Calculated properties

With r2SCAN, we obtain for the (10-12) Ni2MgLaGe2 surface (space group No. 164) (remark: on (10−12), nearest to Ge and La) a r2SCAN activation energy for dissociation of adsorbed NH3 of 1.30 eV, a dissociative adsorption barrier of gas-phase NH3 (r2SCAN) of 0.37 eV, a NH3 dissociated-state energy with the fragments next to each other (r2SCAN meta-GGA) of -0.52 eV and a NH3 dissociation TS energy (r2SCAN) of 0.373 eV. Calculations on WC-type hafnium monosulfide (space group No. 187) with a learned potential, on slabs that it relaxed and DFT didn't yield an average surface energy of the equilibrium crystal shape from slabs relaxed with a machine-learned potential rather than DFT of 1.996 J/m^2, a Wulff area fraction of the main facet family from slabs relaxed with a machine-learning potential but not with DFT of 35 %, a flatness of the equilibrium crystal shape from slabs relaxed with a machine-learning potential rather than DFT of 1.03, an elongation of the equilibrium crystal shape from slabs relaxed with a machine-learned potential rather than DFT of 1 and a sphericity of the equilibrium crystal shape from slabs relaxed with a machine-learning potential rather than DFT of 0.96.